Crystal  Symmetry  Case  Theory  Remark  Heat of formation [eV atom⁻¹]  experiment
GeS2  P21/c  -  PBEsol+D3(BJ)  doubtful: it includes the strain energy of another functional's geometry  -0.42  GeS2 (phase not stated): formation enthalpy -125.4 kJ/mol, or -0.4332 eV/atom (298 K)
Ba4Hf2ZrTiS12  I4mm  -  vdW-DF-cx  doubtful: it includes the strain energy of another functional's geometry  -2.09  -
Ca2MgO3  Immm, no. 71  -  MS-PBEl  doubtful: it includes the strain energy of another functional's geometry  -2.73  -
Pb8S4TeSe3  -  sheet  PBEsol  -  -0.40  -
Cd3Zn2Te3Se2  Cm, no. 8  -  r²SCAN  -  -0.63  -
Cs4Ca4AsPSb2  I4mm, no. 107  -  r²SCAN  -  -1.01  -
Ca4Ag2InGa  R-3m, no. 166  -  PBEsol  -  -0.37  -
RhSbO4  P21/c, no. 14  -  r2SCAN+rVV10  -  -1.36  -
IrBiTe  P213  -  PET-OMAD-S (machine-learned potential)  -  -0.22  -
HfCuGeSi  P4/nmm, no. 129  -  PBEsol  -  -0.52  -
RuNi2Pt3  Amm2, no. 38  -  r²SCAN  -  -0.01  -
Zn3SSeTe  Imm2, no. 44  -  PET-OMAD-S (machine-learned potential)  -  -0.60  -
Zr2Pd3NiAl2  P3m1, no. 156  -  PBEsol  -  -0.78  -
RuFeP4  P2/m, no. 10  -  r²SCAN  -  -0.54  -
Pb2STe  R3m  -  r2SCAN+rVV10+SOC  doubtful: it includes the strain energy of another functional's geometry  -0.42  -
Pt2PdSe6  P-31m  -  MS0  doubtful: it includes the strain energy of another functional's geometry  -0.37  -